formula & space group & system & method & remark & result \\
\hline
SrNbO$_{3}$ & P4/mbm, tetragonal & +0.8% axial strain in the [001] direction & PET-OMat-S (machine-learned potential) & - & energy relative to the unstrained cell 0.639 meV/atom; uniaxial stress, positive in tension 1.930 GPa \\
Ni6InAs & P4/mmm & -1.5% biaxial strain in the (001) plane, other dimensions held & MACE-MPA-0 (machine-learned potential) & - & energy relative to the unstrained cell 6.829 meV/atom; mean in-plane stress, positive in tension -6.156 GPa \\
HfPtSi & F-43m & +3% uniaxial strain along [001], other dimensions held & LAK & - & energy relative to the unstrained cell 11.95 meV/atom; uniaxial stress, positive in tension 6.615 GPa \\
IrCo$_{2}$NiAl$_{4}$ & Pmmm, orthorhombic & -2.25% (001) biaxial strain & DFT (r2SCAN) & doubtful & energy relative to the unstrained cell 10.91 meV/atom; mean in-plane stress, positive in tension -6.116 GPa \\
Cd2AsCl & P3m1 & +1% biaxial strain in the (0001) plane & PET-OMat-S (machine-learned potential) & - & energy relative to the unstrained cell 1.490 meV/atom; mean in-plane stress, positive in tension 0.747 GPa \\
NbTi$_{3}$O$_{8}$ & Pmm2, orthorhombic & +2.4% (010) biaxial strain & MACE-MPA-0 (machine-learned potential) & - & energy relative to the unstrained cell 9.004 meV/atom; mean in-plane stress, positive in tension 3.228 GPa \\
BiIn$_{2}$GaSe$_{6}$ & R3, rhombohedral & +5.4% shear, axes [11-20] and [0001] & DFT-PBE & - & energy relative to the unstrained cell 3.758 meV/atom; shear stress 0.809 GPa \\
ordered Ga$_{0.5}$Al$_{0.5}$P & Cm, monoclinic & +2% (010) biaxial strain & GFN1-xTB (tight binding) & - & energy relative to the unstrained cell 7.601 meV/atom; mean in-plane stress, positive in tension 2.729 GPa \\
FeCo$_{2}$NiB$_{2}$ & Cm, monoclinic & -1% (010) biaxial strain & PET-OMat-S (machine-learned potential) & - & energy relative to the unstrained cell 2.230 meV/atom; mean in-plane stress, positive in tension -4.167 GPa \\
Pd$_{3}$Bi$_{2}$Se$_{2}$ & C2/m, monoclinic & +1% (010) biaxial strain & MACE-MPA-0 (machine-learned potential) & - & energy relative to the unstrained cell 1.149 meV/atom; mean in-plane stress, positive in tension 0.790 GPa \\
InAlN2 & P3m1 & +1.6% biaxial strain in the (0001) plane & WC & - & energy relative to the unstrained cell 6.237 meV/atom; mean in-plane stress, positive in tension 4.657 GPa \\
ordered Mg$_{0.5}$Zn$_{0.5}$O & R-3m, rhombohedral & +2.25% (0001) biaxial strain & SevenNet-l3i5 (machine-learned potential) & - & energy relative to the unstrained cell 9.489 meV/atom; mean in-plane stress, positive in tension 6.688 GPa \\
B$_{2}$NP & R3m, rhombohedral & +2% biaxial strain in (0001), no Poisson relaxation & DFT (LDA) & - & energy relative to the unstrained cell 11.48 meV/atom; mean in-plane stress, positive in tension 10.24 GPa \\
PbHg$_{2}$ZnTe$_{4}$ & Pmm2, orthorhombic & -0.5% (001) biaxial strain & DFT-PBEsol & - & energy relative to the unstrained cell 0.173 meV/atom; mean in-plane stress, positive in tension -0.143 GPa \\
InGaSbBi & R3m, rhombohedral & +3% biaxial strain in (10-10), no Poisson relaxation & PET-MAD-S 1.6 (machine-learned potential) & - & energy relative to the unstrained cell 16.64 meV/atom; mean in-plane stress, positive in tension 2.534 GPa \\
NaPO$_{3}$ & R-3c, rhombohedral & +1.5% (0001) biaxial strain & DFT-PBE & - & energy relative to the unstrained cell 1.160 meV/atom; mean in-plane stress, positive in tension 1.002 GPa \\
Rh5B4 & P63/mmc & -1.5% uniaxial strain along [11-20], other dimensions held & DFT (r2SCAN) & - & energy relative to the unstrained cell 3.131 meV/atom; uniaxial stress, positive in tension -6.140 GPa \\
ordered Zr$_{0.5}$Ti$_{0.5}$O$_{2}$ & C2/m, monoclinic & -0.5% (001) biaxial strain & PET-MAD-S 1.6+D3(BJ) (machine-learned potential) & - & energy relative to the unstrained cell 0.504 meV/atom; mean in-plane stress, positive in tension -1.256 GPa \\
westerveldite (FeAs) & - & -1.6% (001) biaxial strain & MACE-MPA-0 (machine-learned potential) & - & energy relative to the unstrained cell 5.855 meV/atom; mean in-plane stress, positive in tension -4.682 GPa \\
ordered AlSe$_{0.75}$S$_{0.25}$ & P3m1, trigonal & +1.6% (0001) biaxial strain & PBE+D3(BJ) & - & energy relative to the unstrained cell 4.223 meV/atom; mean in-plane stress, positive in tension 1.786 GPa \\
Pb4SSe3 & P4/mmm & -4.5% uniaxial strain along [001] & DFT (r2SCAN) & doubtful & energy relative to the unstrained cell 29.03 meV/atom \\
orthorhombic ZnGeN2 & Pna21 & -1.5% biaxial strain in the (001) plane & PET-OMat-S (machine-learned potential) & - & energy relative to the unstrained cell 6.299 meV/atom; mean in-plane stress, positive in tension -5.882 GPa \\
As & - & 2D sheet, +2% in-plane uniaxial strain perpendicular to the shortest lattice vector & SevenNet-l3i5 (machine-learned potential) & - & energy relative to the unstrained cell 0.845 meV/atom; uniaxial stress, positive in tension 0.312 N/m \\
CsCl-type HgMn & Pm-3m & +1% uniaxial strain along [001], other dimensions held & PET-OMat-S (machine-learned potential) & - & energy relative to the unstrained cell 0.537 meV/atom; uniaxial stress, positive in tension 0.896 GPa \\